Simulation summary

Q: What does harmonic transition-state theory on r2SCAN+rVV10//rev-vdW-DF2 give for the elementary step C2H4* → 2CH2* on the Mo(111) surface (remark: the same calculation in rev-vdW-DF2 missed its lab check on barriers)?
A: The log₁₀ of the forward rate constant kf (s⁻¹) at 200 °C is 3.5, the log₁₀ of the forward rate constant kf (s⁻¹) at 300 °C is 5.2, the log₁₀ of the forward rate constant kf (s⁻¹) at 400 °C is 6.4, the lg(k_rev/s⁻¹) at 300 °C, site-normalised, unit coverages is 5.3 and the base-10 logarithm of the reactive sticking coefficient at 300 °C is 0.0.